DFT results

rVV10 predicts that Ti$_{2}$Mo$_{2}$Se$_{5}$Te$_{3}$ (P3m1, No. 156) (+3% biaxial strain in the (0001) plane) has a calculated band gap of 0.00 eV.